{"formula": "the reaction CH2OH* → HCHO* + H* on Ru/Si-terminated CsCl-type RuSi(110)", "xc": "RPBE//rev-vdW-DF2", "activation barrier from the adsorbed reactant [eV]": 0.69}
{"formula": "tetragonal hafnium dioxide", "case": "interstitial Fe atom (Fe_i)", "xc": "DD-RSH-CAM", "distance from the Fe atom to its nearest neighbour, O (charge +6) [Å]": 1.79, "distance from the Fe atom to its nearest neighbour, O (charge +5) [Å]": 1.89, "distance from the Fe atom to its nearest neighbour, O (charge +3) [Å]": 1.93, "distance from the Fe atom to its nearest neighbour, O (charge +2) [Å]": 1.98, "distance from the Fe atom to its nearest neighbour, O (charge +1) [Å]": 2.11, "distance from the Fe atom to its nearest neighbour, O (charge 0) [Å]": 2.09}
{"formula": "gas-phase dissociation GeEt3⁺ → GeEt2⁺ + C2H5", "xc": "ωB97M-V//ωB97X-D3(BJ)", "remark": "not checked against measurements", "dissociation energy at 0 K [eV]": 3.43}
{"formula": "aqueous cleavage of the Si-O bond of Si(OH)3-OPO(OH)2 (a cluster model of phosphosilicate glass) by HF with H3O⁺", "case": "1 M pre-complexed etchant, +3 explicit H2O, associative route", "xc": "ωB97M-V/C-PCM//B3LYP-D4", "remark": "this method missed its lab check", "Gibbs energy of the reactant complex relative to the separated reactants (25 °C) [kJ/mol]": 10.0, "Gibbs energy of the first transition state relative to the separated reactants (Si-F forms and 2 H transfers, 25 °C) [kJ/mol]": 40.1, "Gibbs energy of the first intermediate relative to the separated reactants (adduct, 25 °C) [kJ/mol]": -22.7, "Gibbs energy of the second transition state relative to the separated reactants (H transfer, 25 °C) [kJ/mol]": -1.4, "Gibbs energy of the second intermediate relative to the separated reactants (adduct, 25 °C) [kJ/mol]": -9.2, "Gibbs energy of the third transition state relative to the separated reactants (Si-O breaks, 25 °C) [kJ/mol]": -4.2}
{"formula": "Si(100)-(2×1) with H-Si-Si-H surface dimers (one H per dimer atom)", "case": "reaction Si-H* + HfCp(NMe2)3 → Si-NMe2* + HfH(C5H5)(NMe2)2 (HfCp(NMe2)3 = (cyclopentadienyl)tris(dimethylamido)hafnium), 1.18 nm² surface unit cell", "xc": "r²SCAN+rVV10", "remark": "not checked against measurements", "reaction energy (from the separated reactants to the adsorbed products) [eV]": -0.25, "reaction energy (from the separated reactants to the separated products) [eV]": 0.35, "desorption energy of the gaseous product [eV]": 0.60}
{"formula": "anatase TiO2", "sg": "I41/amd", "case": "H on O's site, with the pure elements as reservoirs", "xc": "r²SCAN with HSE06 band edges", "remark": "not checked against measurements", "formation energy with Fermi level in mid gap [eV]": 2.64, "most stable charge with Fermi level in mid gap [e]": 1}
{"formula": "polar orthorhombic (Pca21) ZrO2 with La on 12.5% of the cation sites, Ce on 6.25% of the cation sites and compensating vacancies on 3.12% of the O sites", "case": "stress-free, one quasi-random Zr26La4Ce2O62 cell", "xc": "HSE06", "remark": "not checked against measurements; the polar phase is strongly distorted", "Hill bulk modulus [GPa]": 188, "Hill shear modulus [GPa]": 83}
{"formula": "gas-phase reaction GaBr3(thf) → GaBr3 + THF", "case": "thf: tetrahydrofuran", "xc": "PBE0-D3(BJ)", "Ga-O distance to the leaving ligand in the reactant [Å]": 2.016, "total Wiberg-Mayer bond order to the leaving ligand": 0.37, "relaxed force constant of the bond that breaks [N/m]": 107, "Bader charge on the leaving ligand in the reactant [e]": 0.09, "electronic dissociation energy to unrelaxed fragments [kJ/mol]": 138}
{"formula": "fluorite-type AuGa2", "xc": "LAK", "remark": "not checked against measurements", "Fermi surface area summed over both spins [Å⁻²]": 28.1, "mean Fermi velocity [×10⁵ m/s]": 13.2, "density of states at the Fermi level [states/(eV atom)]": 0.313}
{"formula": "InGaZnO4 (amorphous)", "case": "O atom (bonded to 1 Ga and 3 Zn; 3.43 Å from the defect) at an O vacancy (charge +2; the missing O was bonded to 1 Ga and 2 Zn; nearest metals Zn at 2.2 Å, Ga at 2.5 Å, Zn at 2.8 Å, Ga at 3.1 Å and Ga at 3.5 Å)", "xc": "r²SCAN", "remark": "such values missed their lab check; a learned potential made the glass", "quadrupole coupling C_Q of ¹⁷O [MHz]": -2.27, "field-gradient asymmetry η": 0.69}
{"formula": "single gas-phase pair of neutral Ti and Ba atoms", "case": "lowest electronic state found, relative to the separated-atom limit", "xc": "scalar-relativistic Hartree-Fock", "remark": "not checked against measurements", "interaction energy (0.7 Å apart) [eV]": 650.0, "interaction energy (0.8 Å apart) [eV]": 416.4, "interaction energy (0.9 Å apart) [eV]": 279.2, "interaction energy (1 Å apart) [eV]": 187.5, "interaction energy (1.1 Å apart) [eV]": 125.3, "interaction energy (1.2 Å apart) [eV]": 85.74}
{"formula": "gas-phase ion-pair formation e⁻ + RuCpH(CO) → RuH(CO)⁺ + Cp⁻ + e⁻", "xc": "B2GP-PLYP-D3(BJ)//ωB97X-D3(BJ)", "remark": "not checked against measurements", "thermochemical threshold energy at 0 K [eV]": 10.35}